crystal; system; theory; remark; areal density of Zr(film)–Mo(electrode) contacts [per nm²]; minimum distance between Zr in the film and Mo in the electrode [angstrom]; ⟨d⟩ of Zr(film)–Mo(electrode) contacts [angstrom]
ferroelectric Pca2_1 Hf0.5Zr0.5O2(001) film sandwiched between Mo(110) electrodes under short-circuit conditions; 8 cation planes thick, ordered alloy, bcc Mo strained to fit the film, abrupt single-domain model, polarization counted from cubic fluorite, with Sr in place of all the outermost cations and 1 O removed for each outermost cation at its top interface, polarized away from the top interface, at the interface that the polarization points toward; r2SCAN+rVV10; "not checked against measurements; the film reconstructed here"; 13.9; 2.81; 3.20